compound; space group; theory; remark; result
tetragonal Al1 Co2 Ta2; P4/mbm; DFT (r2SCAN); -; bulk modulus B0 199 GPa
Na6SrCl8; Fm-3m; r2SCAN+rVV10; -; formation enthalpy -2.26 eV per atom
rhombohedral I6 In2 Na1 U1; R3; r2SCAN+U; -; "electron effective mass in the ab plane 3.1 m_e; c-axis electron effective mass 1.7 m_e"
trigonal Cs3 F9 Rb1 Zn2; P-3m1; hybrid DFT (HSE06); -; calculated energy gap for one spin direction 7.65 eV
orthorhombic Eu2 Pd1 Zn1; Pmc2_1; DFT (r2SCAN); -; "Zn NQCC (absolute value) 13.2 MHz; position of the highest-frequency peak in the zinc NQR spectrum 3.64 MHz"
orthorhombic Br5 Cl1 Sn3; Cmmm; r2SCAN+rVV10; -; "average volume of tin atoms by Bader partitioning 23.4 Å^3; average volume of bromine atoms by Bader partitioning 40.8 Å^3; average volume of chlorine atoms by Bader partitioning 34.8 Å^3"
cubic Al41 V4; F-43m; DFT (r2SCAN); -; bulk modulus B0 96 GPa
monoclinic K1 Na1 Pu1 Se3; P2_1/m; r2SCAN+rVV10; -; "main component Vzz of the EFG tensor at K -1.42 ×10²¹ V/m²; asymmetry parameter η of the K EFG tensor 0.29; K NQCC (absolute value) 2.07 MHz; position of the highest-frequency peak in the potassium NQR spectrum 1.05 MHz; main component Vzz of the EFG tensor at Na -0.104 ×10²¹ V/m²; asymmetry parameter η of the Na EFG tensor 0.84"
monoclinic Be2 Cd1 K2 S4; C2/m; r2SCAN shifted to the HSE06 gap; -; "RI (long-wavelength limit) 2.10; electronic dielectric constant 4.43; n(589 nm) 2.18; zero-frequency electronic birefringence Δn(0) 0.092; birefringence at 589 nm 0.109; Abbe coefficient 22"
orthorhombic C4 Rh1 Y3; Immm; DFT (r2SCAN); metallic, and in good metals electrons carry most of the heat; "bulk-to-shear modulus ratio 1.83; compressional wave velocity 6.58 km/s; shear sound velocity 3.70 km/s; Debye velocity 4.12 km/s; characteristic Debye temperature Θ 509 K; minimum lattice thermal conductivity κ_min 1.3 W m⁻¹ K⁻¹"
rhombohedral Ag1 Mg4 Pt3; R-3m; DFT (r2SCAN); -; bulk modulus B0 114 GPa
tetragonal Al2 La1 Ni2; P4/nmm; DFT (r2SCAN); -; "unscreened intraband plasma energy 4.04 eV; smallest eigenvalue of the unscreened plasma frequency tensor 2.58 eV; lowest plasmon energy 13.55 eV; localised surface plasmon Q factor (−ε1/ε2) for 633 nm light 0.43; solar energy absorption of an opaque layer 37 %; T_vis of a 10 nm film 30 %"